[DFT-r2SCAN] monoclinic HfO2 [P21/c], C on O's site next to a vacancy of O, on the O site with 4 Hf neighbours at a mean 2.20 Å and the O site with 3 Hf neighbours at a mean 2.08 Å, net spin 1 μB at charge +3 and 0 μB at charge +2, in a metastable form at charge +3 (remark: it has rearranged away from the named sites; one charge is never the lowest (negative U); such barriers missed their lab check, and real ones can be far lower): classical capture barrier from the configuration-coordinate curves (electron capture at charge +3) = 1.60 eV, Marcus capture barrier (electron capture at charge +3) = 1.45 eV
[r²SCAN+rVV10] α-cristobalite SiO2(101) with 4.9 single silanols per nm², reaction O-SiH2Me* + NH3 → O-SiHMe(NH2)* + H2 (co-reactant's ligand exchange; following O-H* + SiH3Me → O-SiH2Me* + H2; the grafted Si is bonded to one O of the surface), 1.63 nm² cell: highest occupied level of the slab (after the step, with any gaseous product gone, relative to vacuum) = -7.13 eV, lowest unoccupied level of the slab (after the step, with any gaseous product gone, relative to vacuum) = -1.14 eV, change in the cell's outward dipole (after the step, with any gaseous product gone, from the surface before the step) = 0.30 e Å